Ta4N3 (space group #139), vanadium-on-Ta substitution, vacancy-ordered rock-salt structure, the lowest of the inequivalent sites by PBEsol on r2SCAN geometries (remark: not checked against measurements) -> V impurity formation energy, referenced to bulk V and bulk Ta 0.01 eV
β-Si3N4(0001) (NH2: 6.0 nm⁻², NH: 6.0 nm⁻²), band of the Si-N stretch of NH2 bonded to Si (one mode per cell) at the reacting site after the step N-H* + SiMe2(NMe2)2 → N-SiMe(NMe2)2* + CH4, 1.5 nm² cell by PBEsol (remark: not checked against measurements; the product may have lower forms) -> IR intensity per cell with the field normal to the surface 7.0 km/mol
amorphous In-Ga-Zn-O (In:Ga:Zn = 10:1:1), O atom (bonded to 3 In and 1 Zn; 3.98 Å from the defect) at an O vacancy (charge +2; the missing O was bonded to 4 In; nearest metals In at 2.1 Å, In at 2.2 Å, In at 2.5 Å, In at 2.7 Å and In at 3.0 Å) by HSE06 on r2SCAN geometries (remark: such values missed their lab check; a learned potential made the glass; includes a lasting rearrangement of the glass) -> ¹⁷O quadrupole coupling constant (C_Q) 2.13 MHz
ZrSi2 (space group #63), B bound to the Si vacancy, the lowest of the inequivalent Si sites, B next to 2 Si, including the vacancy's formation, B taken from α-rhombohedral B, removed Si referred to the pure element by r²SCAN (remark: not checked against measurements) -> solution energy E_sol excluding zero-point energy 0.27 eV
Al(111) (clean surface), Cl atom (bonded to W, and to Al of the surface; one of 4 alike) of intact adsorbed WCl5, coverage 0.91 per nm² by PBEsol ΔSCF on r2SCAN+rVV10 geometries (remark: its lab check passed, but had no case like this; may be in another magnetic state) -> Cl 2p3/2 core-level binding energy (CLBE, Fermi-level reference, aligned to one measured peak) 198.61 eV
4H-SiC (space group P63mc), Be on Si's site next to Ge on Si's site, 4H polytype, charge -1, spin 1/2, on the hexagonal site of Si and the hexagonal site of Si, about C1 symmetry, nucleus: Ge with 4 C at 1.94 to 1.98 Å, part of the defect, 4.84 Å from the atom with the most spin by PBEsol on HSE06 geometries (remark: the isotropic part lacks core polarization) -> a_iso(⁷³Ge) 1.26 MHz, anisotropic ⁷³Ge hyperfine coupling constant b (A∥ = a + 2b) -1.65 MHz
bare Ta(110), surface Ta atom (bonded to H and 10 Ta, and to C of the adsorbate; 0.1 Å above the adsorbate-free surface's top heavy atom; one of 2 alike) beside reacted C2H4 (split into C2H2 (on Ta) and 2 × H (on Ta)), coverage 0.81 per nm² by PBEsol ΔSCF on r2SCAN+rVV10 geometries (remark: other products may be lower) -> Ta 4f7/2 core-level binding energy (CLBE, Fermi-level reference, aligned to one measured peak) 22.13 eV, Ta 4f7/2 relative binding energy (substrate line set to zero) 0.57 eV
(-111)-oriented monoclinic ZrO2 after surface hydroxylation (4.5 × 10¹⁴ OH/cm² in bridging sites), surface Zr atom (bonded to 6 O, and to N of the adsorbate; 1.5 Å below the adsorbate-free surface's top heavy atom; one of 2 alike) beside intact adsorbed Sn(NMe2)4, coverage 0.75 per nm² by HSE06 ΔSCF on r2SCAN+rVV10 geometries (remark: its lab check passed, but had no case like this; its calibration, in a metal, may not carry over; a bond of the surface opens; less sure, as electrons probably drifted into a level that the hole pulls down; less sure for a transition metal in a compound) -> Zr 3d5/2 core-level binding energy (CLBE, from the surface's pre-adsorption vacuum level, aligned to one measured peak) 186.07 eV
cluster of 4 bismuth atoms on an octahedrally coordinated (1T) SnS2 monolayer, lowest form found, unreacted with the surface by rev-vdW-DF2 (remark: the same calculation in r2SCAN+rVV10 missed its lab check) -> binding energy per atom relative to free atoms (positive = bound) 2.41 eV, splitting energy into 2-atom + 2-atom adsorbed clusters 2.07 eV
amorphous In-Ga-Zn-O (In:Ga:Zn = 1:3:2), O atom (bonded to 1 In, 1 Ga and 1 Zn; 1.80 Å from the defect) at interstitial H (charge +1; as a hydroxyl; nearest metals Zn at 2.3 Å, In at 2.6 Å, Ga at 2.8 Å, Zn at 2.9 Å and Ga at 2.9 Å) by HSE06 on r2SCAN geometries (remark: such values missed their lab check; a learned potential made the glass; includes a lasting rearrangement of the glass) -> ¹⁷O quadrupole coupling constant (C_Q) 3.94 MHz
hydroxylated hexagonal La2O3(0001) (10.0 OH nm⁻²), reaction OH* + aniline → NHPh* + H2O (surface group's replacement), 1.20 nm² cell by ωB97M-V//r2SCAN+rVV10 (remark: not checked against measurements; a higher saddle may lie on the way; the barrier may be largely the molecule's release from another site; the product isn't quite the equation's; the saddle covers only part of the step; the saddle may be that of another motion) -> ETS − E(separated reactants) 0.15 eV, reverse barrier height with respect to the products in their adsorbed state 0.12 eV
reaction MoO(Cp)* → MoO* + (Cp)* on Mo(321) by harmonic transition-state theory on RPBE//rev-vdW-DF2 (remark: an adsorbate's ring lies on the surface, and has nearly left its metal) -> lg(k_fwd/s⁻¹) at 200 °C 9.7, lg(k_fwd/s⁻¹) at 300 °C 10.2, lg(k_fwd/s⁻¹) at 400 °C 10.6
amorphous SiO2 with 1.4 free OH per nm², etch step (*O)2SiF2 + HF(g) + NH3(g) → (*O)SiF3 + *OH + NH3(g) (HF breaking the Si-O back bond, with NH3 as the proton's relay; once the site has reacted with 1 HF), at the Si that starts bonded to F at 1.58, F at 1.58, O at 1.59 and O at 1.61 Å, whose 1.59 Å bond breaks, 1.45 nm² cell by transition-state theory on r2SCAN+rVV10 (remark: this method missed its lab check on barriers; a barrierless path may exist; one patch of a glass that a learned potential made; one site of one small amorphous model; other bonds change too; the products lie above the transition state; the saddle may be that of another motion; the surface is metastable, as it has a lower form) -> log10 of the first-order rate constant in s⁻¹ for crossing the barrier, starting from an intermediate, at 25 °C 2.1, log10 of the first-order rate constant in s⁻¹ for crossing the barrier, starting from an intermediate, at 250 °C 7.4, log10 of the first-order rate constant in s⁻¹ for crossing the barrier, starting from an intermediate, at 600 °C 10.2
N solute at the bcc W Σ3 (110) twist boundary, interstitial, 4.69 solute atoms per nm² by r²SCAN -> shortest nitrogen-tungsten distance 2.05 Å, Bader charge of the N solute -1.63 e, GB expansion along the plane normal, referenced to the clean GB 0.19 Å
oxygen out-diffusion at the Si-terminated MnP-type RhSi(011) surface, axes b < a < c, the most weakly bound atom of an adsorbed layer of 5.1 O atoms/nm² (4 per cell), with the others left on the surface, from its most stable site up to 2.15 Å deep to that on the surface by r2SCAN+rVV10 on rescaled rev-vdW-DF2 geometries (remark: not checked against measurements; the saddle leads to a state with a displaced host atom) -> overall barrier height excluding zero-point energy 0.74 eV
BiSbTe3 (space group #10), Cl interstitial (Cl_i), an ordered alloy by HSE06 (remark: an unsure finite-size correction; a lower state may be missing; spin-orbit coupling matters here, and is left out; this method missed its lab check) -> ε(-/+) − Ev 0.27 eV, Ec − ε(-/+) 0.36 eV